Calculations on Ga3Pd7 in C2/m with r²SCAN yield a dν/dP of the highest-wavenumber mode of 3.0 cm-1/GPa, a −∂ln ν/∂ln V for the topmost phonon mode of 2.27, a minimum Grüneisen coefficient of vibrational modes with wavenumbers of at least 50 cm-1 of 1.0 and a B of 166 GPa. With r²SCAN, we obtain for La2NHTe in I-4m2 an rms thermal displacement of La atoms parallel to c at 298 K of 0.081 Å, an rms displacement of La perpendicular to c at 298 K of 0.080 Å, an rms thermal displacement of N atoms parallel to c at 298 K of 0.091 Å, an rms displacement of N perpendicular to c at 298 K of 0.087 Å, an rms thermal displacement of H atoms parallel to c at 298 K of 0.160 Å and an rms displacement of H perpendicular to c at 298 K of 0.142 Å. Calculations on CrF6Na3 in P21/c with r²SCAN+U yield a one-dimensional r.m.s. amplitude of vibration of sodium atoms at 298 K of 0.126 Å, a one-dimensional r.m.s. amplitude of vibration of chromium atoms at 298 K of 0.083 Å and a one-dimensional r.m.s. amplitude of vibration of fluorine atoms at 298 K of 0.127 Å. With HSE06, we obtain for Mg2OSe in Pmmn a high-frequency relative permittivity of 4.71, a n of 2.17, an optical anisotropy Δn of 0.124, a sub-bandgap reflectance of 0.136 and an αe of 7.96 Å³ per formula unit. With PBEsol+SOC, we obtain for Ca2ZrIr3 in P63/mmc a temperature coefficient of resistance (TCR) at 300 K of 0.34 % per K, an electrical resistivity at 77 K of 37 uOhm cm, a resistivity of a 8 nm nanowire along the most favorable of the three axes at 300 K of 190 uOhm cm, a current-weighted average electron MFP ⟨ℓ⟩ at 300 K of 1.6 nm, a Drude relaxation time at 300 K of 4.1 fs and an electronic thermal conductivity from the Wiedemann–Franz law at 300 K of 4.2 W/m-K. With r²SCAN, we obtain for K2GdF5 in Pnma (at 300 K) a median mean free path (MFP) of heat-conducting phonons of 9.8 nm, a median vg (heat carriers) of 2.0 km s⁻¹ and a thermal-conductivity-weighted median phonon lifetime of 4.2 ps. Calculations on Ba2Sb in I4/mmm with r²SCAN yield a ħω_max of 14 meV. Calculations on B3LiS6Sr in Cc with r²SCAN (remark: signs depend on the cell's orientation) yield a piezoelectric coefficient d11 of 3.5 pC/N, a piezoelectric coefficient d12 of -5.5 pC/N, a piezoelectric coefficient d13 of 0.9 pC/N, a piezoelectric coefficient d15 of -2.9 pC/N, a piezoelectric coefficient d24 of 5.7 pC/N and a piezoelectric coefficient d26 of -8.6 pC/N.